Simulation summary

Crystal & Symmetry & Method & Result & expt. \\
\hline
Pd3CuSn2 & Immm & r2SCAN & D$_{calc}$ 10.06 g/cc; mean nearest-neighbor separation 2.680 Å; a-axis length 3.558 Å; lattice constant b 4.219 Å; c 13.64 Å; average Pd-site bond length (first coordination sphere) 2.775 Å & - \\
ordered BaZr$_{0.5}$Ti$_{0.5}$O$_{3}$ & #99 & PBEsol & D$_{calc}$ 6.130 g/cc; mean nearest-neighbor separation 2.139 Å; a-axis length 5.748 Å; c 4.180 Å; minimum distance from Ti to any other atom 1.809 Å & - \\
ScAlN2 & C2/m & PBE & D$_{calc}$ 4.105 g/cc; mean nearest-neighbor separation 2.107 Å; a-axis length 10.12 Å; lattice constant b 3.048 Å; c 5.317 Å; angle β between the conventional lattice vectors a and c 99.47 degrees & - \\
TiO$_{2}$ & #227 & PBEsol & D$_{calc}$ 1.826 g/cc; mean nearest-neighbor separation 1.807 Å; a-axis length 8.344 Å; mean distance between the titanium site and the 4 closest atoms 1.807 Å & TiO2 (phase not stated): density = 4.3 g/cm³ \\